Task: estimate the GFN1-xTB (tight binding) result for AlB3N4 in P-4m2 (at 12 gigapascals).
Answer: volume 6.9 Å³ per atom